Compound & Space group & Case & Theory & Result \\
\hline
W$_{2}$SnP & P4mm & - & PBEsol & elastic tensor component C$_{13}$ 110.8 GPa; elastic tensor component C$_{33}$ 264.9 GPa; elastic tensor component C$_{44}$ 124.2 GPa; polycrystalline Poisson's ratio ν (Hill average) 0.228; longitudinal wave speed c$_{L}$ in a polycrystal 5.023 km s⁻¹; transverse elastic wave velocity in the polycrystal 2.982 km s⁻¹ \\
defect chalcopyrite zinc gallium sulfide & - & - & PBEsol+D3 & atomic volume 20.0 Å³ per atom \\
GaAlB$_{2}$N$_{4}$ & R3m & at 20 GPa & DD-r²SCANH & calculated E$_{g}$^dir 6.027 eV \\
CsNa$_{2}$BiBr$_{6}$ & R3 & ε$_{biax}$ = +1.2% in the (0001) plane & r²SCAN & lattice parameter a 7.758 angstrom; lattice parameter c 20.69 angstrom; theoretical density 4.007 g/cm³; mean distance to the closest neighbouring atom 2.969 angstrom; min. Na–1NN distance 2.952 angstrom; maximum first-shell bond length around sodium 3.083 angstrom \\
PtNiCuAl$_{3}$ & P4mm & - & r²SCAN & theoretical density 8.454 g/cm³; mean distance to the closest neighbouring atom 2.545 angstrom; lattice parameter a 2.979 angstrom; lattice parameter c 8.816 angstrom; average Pt-site bond length (14 nearest neighbors) 2.783 angstrom \\
NbGa & Cmcm & - & HSEsol & atomic volume 16.0 Å³ per atom \\
Rb$_{2}$LiIrBr$_{6}$ & P-3m1 & - & rev-vdW-DF2 & formation energy per atom -1.40 eV atom⁻¹ \\
Al$_{3}$PAsSb & Cm & - & PBEsol & atomic volume 24.0 Å³ per atom \\
CsPdBr$_{3}$ & C2/m & - & HSE06 & calculated E$_{g}$^dir 2.706 eV \\
HgGeO3 & R-3c & - & WC & formation energy per atom -1.13 eV atom⁻¹ \\
LuCuO$_{2}$ & P6$_{3}$/mmc & - & TM & atomic volume 14.6 Å³ per atom \\
Al$_{2}$Ge$_{4}$O$_{11}$ & P-1 & - & SCAN+rVV10 & directionally averaged hole effective mass (harmonic mean) 3.289 m_e \\